{"formula": "AgMgF3", "sg": "R-3c, #167", "xc": "r²SCAN", "remark": "has imaginary modes", "static dielectric constant": 9.2}
{"formula": "NaLiS", "sg": "P4/nmm, #129", "xc": "r²SCAN", "isochoric specific heat at 298 K [J/(g K)]": 1.06}
{"formula": "CsNdO2", "sg": "P63/mmc, #194", "case": "absolute temperature 300 K", "xc": "r²SCAN", "lattice thermal conductivity (a) [W/(m K)]": 6.2, "lattice thermal conductivity (b) [W/(m K)]": 6.2, "lattice thermal conductivity (c) [W/(m K)]": 3.8}
{"formula": "SrO2", "sg": "I4/mmm, #139", "case": "holes in the valence band", "xc": "HSE06 with spin–orbit coupling", "Seebeck coefficient at 300 K (doping 1e+18 per cm³) [μV/K]": 702, "Seebeck coefficient at 300 K (doping 1e+19 per cm³) [μV/K]": 504, "Seebeck coefficient at 300 K (doping 1e+20 per cm³) [μV/K]": 309, "Seebeck coefficient at 300 K (doping 1e+21 per cm³) [μV/K]": 136}
{"formula": "Ge4SeS3", "sg": "P-1, #2", "case": "absolute temperature 600 K", "xc": "r2SCAN+rVV10", "cubic forces at classical thermal displacements percent of harmonic": 26, "four phonon percent of heat carrying phonons scattering": 16, "tunnelling percent of conductivity": 11}
{"formula": "BaGaF5", "sg": "P212121, #19", "xc": "r²SCAN", "largest Pockels coefficient [pm/V]": 0.64, "largest n3r [pm/V]": 2.28, "largest n3r over the permittivity along the field [pm/V]": 0.25}
{"formula": "Na2CuF4", "sg": "P21/c, #14", "xc": "r²SCAN", "rms displacement at 298 K (Na, a) [Å]": 0.114, "rms displacement at 298 K (Na, b) [Å]": 0.133, "rms displacement at 298 K (Na, c) [Å]": 0.107, "rms displacement at 298 K (Cu, a) [Å]": 0.094, "rms displacement at 298 K (Cu, b) [Å]": 0.091, "rms displacement at 298 K (Cu, c) [Å]": 0.098}
{"formula": "NdPd2Si", "sg": "Pnma, #62", "xc": "r²SCAN", "electron phonon coupling lambda": 0.47, "three lowest branches share of lambda [%]": 20, "superconducting temperature without 4f moments [K]": 0.61, "superconducting temperature anisotropic without 4f moments [K]": 0.68, "superconducting temperature by McMillan's formula without 4f moments [K]": 0.72, "superconducting temperature by Allen and Dynes formula without 4f moments [K]": 0.73}